overall reaction MoCl4 (g) + 2H2 (g) → Mo (s) + 4HCl (g) by ωB97M(2) with measured sublimation enthalpies (remark: the same calculation in ωB97M-V missed its lab check) → reaction enthalpy at 298 K -0.36 eV